When VO2At in Cmcm (lattice fixed to that of TaO2At) is calculated with LDA, the DOS near EF (about ±0.2 eV) is 0.454 states/eV per atom.

We ran HSEsol on Sn2CdMgP2As2 in P1 (+3% [100] uniaxial strain, lateral dimensions fixed) and found that its computed lowest direct band-gap energy E_dir is 1.061 eV, its E_strained − E_unstrained is 6.327 meV/atom and its uniaxial stress (tension positive) is 2.585 GPa.